compound & case & method & remark & Ru 3d5/2 CLS relative to the substrate component [eV] & initial-state contribution to the Ru 3d5/2 core-level shift relative to the substrate peak [eV] & screening component of the substrate-referenced ruthenium 3d5/2 binding-energy shift [eV] \\
\hline
clean (110) surface of RuAl & surface Ru atom (bonded to 6 Al and 4 Ru, and to F of the adsorbate; level with the adsorbate-free surface's top heavy atom) beside reacted CF (split into C (on Al and Ru) and F (on Al and Ru)), surface coverage 1.00 nm⁻² & r²SCAN ΔSCF on r²SCAN+rVV10 geometries & its lab check passed, but had no case like this; other products may be lower & -0.16 & 0.01 & -0.17 \\